DFT results

At the r2SCAN level, Ca2Ir3PdSi4 (space group P-4m2) shows a volume-normalized absorption cross section of a small nanosphere in water (400–700 nm) of 24 μm²/μm³ and a volume-normalized absorption cross section of a small nanosphere in water (700–1350 nm) of 4.3 μm²/μm³. At the r2SCAN level, Pd2AgSn8 (space group C2/m) shows a volume-normalized absorption cross section of a small nanosphere in water (400–700 nm) of 11 μm²/μm³ and a volume-normalized absorption cross section of a small nanosphere in water (700–1350 nm) of 2.8 μm²/μm³. According to r2SCAN, SrAu2InGa (space group P4/nmm) has a volume-normalized absorption cross section of a small nanosphere in water (400–700 nm) of 26 μm²/μm³ and a volume-normalized absorption cross section of a small nanosphere in water (700–1350 nm) of 3.8 μm²/μm³. At the r2SCAN level, YZr2Al6 (space group P6/mmm) shows a volume-normalized absorption cross section of a small nanosphere in water (400–700 nm) of 11 μm²/μm³ and a volume-normalized absorption cross section of a small nanosphere in water (700–1350 nm) of 5.2 μm²/μm³.